1. strontium scandium oxide (Sr2Sc2O5) in C2/m, keeping the Ba2Sc2O5 lattice: DFT-HSE06 calculated E_gap 4.75 eV
2. calcium yttrium tin oxide (CaY2SnO6) in R3: DFT-r2SCAN wavenumber of the lowest-lying optical phonon at the Brillouin zone centre (negative if imaginary) 151.2 cm^-1
3. calcium yttrium germanide (CaYGe2) in Amm2: TPSS cell volume per atom 23.3 Å³ per atom
4. nickel palladium zinc arsenide (Ni3PdZn4As4) in P-43m: DFT-HSE06 E_form -0.32 eV per atom
5. BiCrF6 in R-3: PBEsol+U net magnetic moment μ 0.38 Bohr magnetons per atom
6. RuIr in Pmma: DFT-HSE06 calculated E_gap 0.00 eV
7. C6 Si5 Ti1 in P3m1: GFN1-xTB (tight binding) electron band mass 1.44 mₑ
8. cesium sodium selenide (Cs3NaSe) in Pm-3m: SOGGA (remark: doubtful: the gap is so narrow that the bands may be inverted) electron band mass 0.26 mₑ
9. beryllium zinc telluride (BeZnTe2) in P-4m2: DFT-PBEsol static dielectric constant 10.1
10. barium mercury oxide (Ba2HgO3) in R-3m: DSH calculated E_gap 4.63 eV
11. magnesium cadmium oxide (MgCdO2) in R3m, P = 4 GPa: AM05 (remark: without LO-TO splitting) ω_max(Γ) 582 cm^-1
12. AuAsCO in P21/m: rVV10 density ρ 5.786 g cm⁻³, mean nearest-neighbor separation 1.686 angstrom, a 4.648 angstrom, lattice parameter b 5.907 angstrom, length of lattice vector c 6.519 angstrom, angle β between the conventional lattice vectors a and c 105.9 °
13. S4 Se6 Si1 Sn4 in P3m1: PET-OMAD-S+D3(BJ) (machine-learned potential) (remark: without LO-TO splitting) ω_max(Γ) 432 cm^-1
14. P1 S2 Se1 Zn1 in C2/m: DD-PBE0 calculated E_gap 2.86 eV
15. Cd1 Se3 Te1 Zn3 in P3m1, +1.5% [11-20] uniaxial strain: optPBE-vdW elastic strain energy 0.748 meV atom⁻¹, uniaxial stress (tension positive) 0.688 GPa
16. magnesium yttrium tin oxide (MgY2SnO6) in R-3: DFT-PBEsol bulk modulus B0 111 GPa